Mg2Si in Fm-3m
functional: HSE
formation energy per atom: -0.19 eV atom⁻¹
experiment: formation enthalpy = -63.59 kJ/mol, or -0.2197 eV/atom (cubic)

HfZr3Mo2Ge4 in Amm2
functional: PET-OMat-S (machine-learned potential)
formation energy per atom: -0.65 eV atom⁻¹

scheelite calcium wolframate, +3% biaxial strain parallel to (100)
functional: r²SCAN
electron effective mass m*: 3.00 m₀

CsRbMg2SbP in P-3m1
functional: GGA-PBEsol
isotropic shear modulus μ (Hill approximation): 15.43 GPa
Hill-averaged Young's modulus: 38.19 GPa
elastic stiffness constant C11: 64.50 GPa
elastic stiffness constant C12: 26.62 GPa
elastic stiffness constant C13: 8.20 GPa

ZrPt2In in P42/mmc
functional: r²SCAN
density of states within about 0.4 eV of the Fermi energy: 0.579 states/eV per atom
total-energy difference E − E(ordered Fm-3m): 115.0 meV/atom

TiAgAl3 in P3m1
functional: MS-PBEl
density of states within about 0.2 eV of the Fermi energy: 0.590 states/eV per atom

ScSb3Se4Te2 in Cm, uniaxial ε_[010] = -3%, ε⊥ = 0
functional: LDA
mh* (harmonic average over directions): 0.459 m₀

Mg3Zn3S2Se4 in P3m1
functional: HSE
average volume per atom: 23.5 Å³/atom